Sn$_2$GeSi$_3$N$_8$ [C2, no. 5], +0.8% equibiaxial strain in (001) by DFT-PBE => first-shell N bond distance (max.) 2.055 angstrom, strain component in the direction normal to (001) -0.502 %
Ga3P2N [Cc], +1% uniaxial strain along [100] by DFT-PBEsol => first-shell N bond distance (max.) 2.033 angstrom, ⟨ε$_⊥$⟩ -0.234 %
ZrTi$_2$N$_3$ [C2/m, no. 12], +1.2% equibiaxial strain in (010) by DFT (r2SCAN) => first-shell N bond distance (max.) 2.312 angstrom, strain component in the direction normal to (010) -0.761 %
Ga5AlN6 [Cm], -1.2% uniaxial strain along [010] by DFT-PBE => first-shell N bond distance (max.) 1.988 angstrom, ⟨ε$_⊥$⟩ 0.276 %
Sc$_2$In$_3$GaN$_6$ [Cm, no. 8], -1.2% equibiaxial strain in (001) by DFT-PBEsol => first-shell N bond distance (max.) 2.402 angstrom, strain component in the direction normal to (001) 0.999 %
InVN$_2$Cl$_2$ [Cm, no. 8], -3% equibiaxial strain in (100) by PBE+D3(BJ) => first-shell N bond distance (max.) 2.111 angstrom, strain component in the direction normal to (100) 2.217 %
KNaH$_4$N$_2$ [Pm, no. 6], under 1.5 GPa by DFT (r2SCAN) => first-shell N bond distance (max.) 1.024 angstrom, ΔV/V$_0$ -9.268 %
TiMoN$_2$ [C2/m, no. 12], +0.8% equibiaxial strain in (100) by DFT-PBEsol => first-shell N bond distance (max.) 2.176 angstrom, strain component in the direction normal to (100) -0.588 %